DFT results

## Bi2Cu2LaO4S2 (space group I4/mmm)
HSE06+D3(BJ) results
density of states within about 0.4 eV of the Fermi energy: 0.264 states/eV per atom

## half-Heusler PtSbYb, neutral Yb self-interstitial, supercell size: 24 atoms
DFT-r2SCAN results
density of states within about 0.4 eV of the Fermi energy: 5.615 states/eV per atom

## SnTe3 (space group P4/mmm)
optB86b-vdW results
density of states within about 0.4 eV of the Fermi energy: 0.480 states/eV per atom

## WPt6Ni (space group P4/mmm), neutral B interstitial, 32-atom cell
DFT-r2SCAN results
density of states within about 0.4 eV of the Fermi energy: 0.761 states/eV per atom
spin polarisation near the Fermi level: -22.27 %
total spin moment ms of the cell: 3.671 μB
highest spin moment of any atom: 1.004 μB